Crystal, Space group, Theory, Result
RhCuNaF6, No. 102, r2SCAN, energy separation to the next valence band of the same spin 0.00 eV
AuNiCs2Br6, No. 139, r2SCAN+U+rVV10, energy separation to the next valence band of the same spin 0.62 eV
Ag2Mg3As3O12, No. 15, r2SCAN, energy separation to the next valence band of the same spin 0.03 eV
NH4MnAs3S6, No. 146, r2SCAN, energy separation to the next valence band of the same spin 0.02 eV
VUBa3S6, No. 167, r2SCAN+rVV10, energy separation to the next valence band of the same spin 0.00 eV
Fe2Rb4O5, No. 15, r2SCAN+U, energy separation to the next valence band of the same spin 0.00 eV
CrGaMgS4, No. 74, r2SCAN, energy separation to the next valence band of the same spin 0.00 eV
Ac5Ru2O12, C2/m, r2SCAN, energy separation to the next valence band of the same spin 0.10 eV
InCuTlF6, No. 74, r2SCAN, energy separation to the next valence band of the same spin 0.10 eV
RhY2SrO6, No. 14, r2SCAN, energy separation to the next valence band of the same spin 0.00 eV
FeLa2SbO7, No. 74, r2SCAN+U, energy separation to the next valence band of the same spin 0.29 eV
Li3FeO2F2, P2/c, r2SCAN+U, energy separation to the next valence band of the same spin 0.00 eV
NpK2Se3, No. 12, r2SCAN+rVV10, energy separation to the next valence band of the same spin 0.00 eV
CrCaRb2Cl6, No. 139, r2SCAN+U+rVV10, energy separation to the next valence band of the same spin 1.06 eV
Ce2Ge3O9, No. 2, r2SCAN+U, energy separation to the next valence band of the same spin 0.01 eV; magnitude of the VBM offset between spin channels 2.66 eV
Cu2AsPO7, No. 8, r2SCAN, energy separation to the next valence band of the same spin 0.21 eV
Ra2OsO6H, No. 8, r2SCAN, energy separation to the next valence band of the same spin 1.55 eV
FeCe4O10, No. 13, r2SCAN+U, energy separation to the next valence band of the same spin 0.00 eV
Cs2LiCrI6, P-3m1, r2SCAN+U+rVV10, energy separation to the next valence band of the same spin 0.13 eV
TiCoSr2O6, No. 225, r2SCAN+U, energy separation to the next valence band of the same spin 0.00 eV
V2O3, P-1, r2SCAN+U, energy separation to the next valence band of the same spin 0.07 eV
K4MnNp3O12, Im-3m, r2SCAN, energy separation to the next valence band of the same spin 0.00 eV
RhCs2OCl5, No. 63, r2SCAN+rVV10, energy separation to the next valence band of the same spin 0.00 eV
Sr3CeNp2N6, C2/m, r2SCAN, energy separation to the next valence band of the same spin 0.03 eV
UK2RbCl6, No. 146, r2SCAN+U, energy separation to the next valence band of the same spin 0.00 eV
UFeBa3S6, No. 167, r2SCAN+rVV10, energy separation to the next valence band of the same spin 0.00 eV
BaCo(CO3)2, P-1, r2SCAN+U, energy separation to the next valence band of the same spin 0.27 eV
PbRuP2O8, No. 12, r2SCAN, energy separation to the next valence band of the same spin 0.53 eV
WYRa2O6, No. 166, r2SCAN+U, energy separation to the next valence band of the same spin 2.38 eV
ZrMnCs2S4, No. 70, r2SCAN+rVV10, energy separation to the next valence band of the same spin 0.00 eV
FeCsP2S7, No. 5, r2SCAN+rVV10, energy separation to the next valence band of the same spin 0.02 eV
ReCeK2O6, No. 99, r2SCAN+U, energy separation to the next valence band of the same spin 2.16 eV